Q: What does r2SCAN meta-GGA give for AlSi₂SnY₂ (P1̄)?
A: The density of states within about 0.4 eV of the Fermi level is 0.361 states/eV per atom.

Q: What does r2SCAN meta-GGA give for Ti2Mo2C3Si (P63/mmc)?
A: The density of states within about 0.4 eV of the Fermi level is 0.428 states/eV per atom.

Q: What does DFT-LDA give for Co₂Si₆V (P3̄m1)?
A: The density of states within about 0.4 eV of the Fermi level is 0.434 states/eV per atom.

Task: estimate the DFT-LDA result for an O dopant on a N site (site 1 of 4) in C₂Mo₃N₄Ti₃ (P3m1) (8.33% O).
Answer: density of states within about 0.4 eV of the Fermi level 0.442 states/eV per atom

Task: estimate the DFT (PBE) result for As₂Cu₂Mg₃Te (P4/mmm).
Answer: density of states within about 0.4 eV of the Fermi level 0.316 states/eV per atom

Task: estimate the r2SCAN meta-GGA result for S substituting for B in Fe2B (I4/mcm) (1 in 8).
Answer: density of states within about 0.4 eV of the Fermi level 0.506 states/eV per atom, spin polarisation near the Fermi level -40.65 %, net spin moment of the cell 36.4 μB and largest spin moment on one atom 2.416 μB

Task: estimate the DFT (PBE) result for S substituting for P (next to 1 Ge, 2 Mg and 1 Zn) in Mg2ZnSi2GeP6 (Cm) (16.7% S).
Answer: density of states within about 0.4 eV of the Fermi level 0.192 states/eV per atom

Task: estimate the DFT (PBEsol) result for NbSi₈Ti₂Zr (Cm).
Answer: density of states within about 0.4 eV of the Fermi level 0.340 states/eV per atom and energy of mixing from TiNbSi4 and TiZrSi4 in the Amm2 structure 2.497 meV/atom

Q: What does DFT (PBEsol) give for Ga substituting for Ge in Pt2GeSi (Pmn21) (12.5% Ga)?
A: The density of states within about 0.4 eV of the Fermi level is 0.250 states/eV per atom.

Q: What does DFT (PBEsol) give for Mo substituting for Mn in VMn (Pm-3m) (25% Mo)?
A: The density of states within about 0.4 eV of the Fermi level is 0.610 states/eV per atom, the net spin moment of the cell is 0.000 μB and the largest spin moment on one atom is 0.000 μB.

Task: estimate the GFN1-xTB (tight binding) result for MoSi3C4 (P3m1) (remark: doubtful: the average over energy may be far from the value at the Fermi level itself, and can even change the other way).
Answer: density of states within about 0.4 eV of the Fermi level 0.375 states/eV per atom

Task: estimate the r2SCAN meta-GGA result for a Nb dopant on a Mo site (site 2 of 2) in Mo₃N₇W₄ (P6̄m2) (16.7% Nb).
Answer: density of states within about 0.4 eV of the Fermi level 0.506 states/eV per atom

Q: What does DFT (PBEsol) give for a neutral Ba vacancy (site 2 of 2) in 4H-barium ruthenate (40-atom cell) (remark: doubtful)?
A: The density of states within about 0.4 eV of the Fermi level is 0.590 states/eV per atom.

Q: What does DFT (PBE) give for PdRh (P6̄m2)?
A: The density of states within about 0.4 eV of the Fermi level is 1.972 states/eV per atom.

Task: estimate the r2SCAN meta-GGA result for fluorite-type Ga₂Pt (remark: doubtful).
Answer: density of states within about 0.4 eV of the Fermi level 0.415 states/eV per atom

Q: What does PW91 give for a neutral Ge-on-Sn antisite defect in C₂Ge₂Si₃Sn (P3m1) (32-atom cell) (remark: doubtful)?
A: The density of states within about 0.4 eV of the Fermi level is 0.111 states/eV per atom.